CaYPuO6 (space group P-31c) was studied in DFT-r2SCAN, where its mh* (ab plane) equals 12 m0 and its mh* (∥ c) equals 2.3 m0. Within r2SCAN+rVV10, Sb4O2S3 (space group P-1) is found to have a volume per atom of 23.9 A^3/atom. Pd2ZrTe3 (space group P21/m) was studied in r2SCAN+rVV10, where its ħω_p equals 2.46 eV, its root-mean-square Fermi velocity equals 3.00 ×10⁵ m/s, its ρ0 × λ equals 25.9 ×10⁻¹⁶ Ω m², its minimum plasma frequency equals 1.33 eV, its maximum plasma frequency equals 3.38 eV and its product of bulk resistivity and mean free path (ρ0λ) along the optimal axis equals 14.3 ×10⁻¹⁶ Ω m². SrMg10Zn2 (space group Fmmm) was studied in DFT-r2SCAN, where its 44 component of the elastic stiffness tensor in Voigt notation equals 38.5 GPa, its 55 component of the elastic stiffness tensor in Voigt notation equals 26.2 GPa and its 66 component of the elastic stiffness tensor in Voigt notation equals 21.5 GPa. Within DFT-r2SCAN, Sr2Pb3 (space group P4/mbm) is found to have a wavelength of the reflectance dip of 440 nm and a dip reflectivity R_dip of 45 %. TiV2Te6 (space group P-1) was studied in r2SCAN+rVV10, where its shear modulus equals 15.3 GPa, its elastic modulus (E) equals 39.4 GPa, its ν equals 0.28, its D_calc equals 6.23 g/cm^3, its B equals 27.3 GPa and its elastic anisotropy index Aᵁ equals 1.5. Within DFT-r2SCAN, EuZrS3 (space group Pnma) is found to have a B/G of 1.90, a longitudinal wave velocity of 5.09 km/s, a vt of 2.83 km/s, an average elastic wave velocity vm of 3.15 km/s, a Debye characteristic temperature of 330 K and a κph,min of 0.74 W/mK. GdCrCl6 (space group C2) was studied in r2SCAN+U+rVV10 shifted to the HSE06 gap, where its index of refraction at 589 nm for light polarized perpendicular to the ab-plane equals 1.86, its refractive index at 589 nm for light polarized along a equals 1.90 and its real part of the refractive index for E ∥ b at 589 nm equals 1.91. ScTiB4 (space group P6/mmm) was studied in DFT-r2SCAN, where its bulk modulus B0 equals 225 GPa. Ba(SCN)Cl (space group P21/m) was studied in DFT-r2SCAN, where its average Bader charge of Ba equals 1.63 e, its average Bader charge of C equals 0.55 e, its average Bader charge of N equals -1.46 e, its average Bader charge of S equals 0.09 e and its average Bader charge of Cl equals -0.81 e. YFeF6 (space group Fm-3m) was studied in r2SCAN+U shifted to the HSE06 gap, where its threshold energy for direct absorption of 10 per micrometer equals 6.54 eV, its α_dir(589 nm) equals 0.00 per μm and its ideal solar cell efficiency for a 0.5 μm thick absorber with direct absorption only equals 0.0 %. antiperovskite Li3HTe was studied in DFT-r2SCAN, where its energy above the ground-state hull equals 29 meV per atom, its cohesion energy equals 2.74 eV/atom, its D_calc equals 3.36 g/cm^3 and its formation energy per atom including spin-orbit coupling equals -0.871 eV/atom. Within DFT-r2SCAN, AlNbO4 (space group C2/m) is found to have a shortest Nb–O distance of 1.78 angstrom and a shortest Al–O distance of 1.82 angstrom. Within DFT-r2SCAN, Eu2Pt4AlSi3 (space group P-4m2) is found to have a volume per atom of 18.0 A^3/atom. Within r2SCAN+rVV10, C28H40Cl4N2Nb (space group P1) is found to have a volume per atom of 9.6 A^3/atom. Within DFT-r2SCAN, Ti2TaW (space group Imma) is found to have an average Bader charge of Ti of 0.81 e, an average Bader charge of Ta of -0.29 e and an average Bader charge of W of -1.33 e.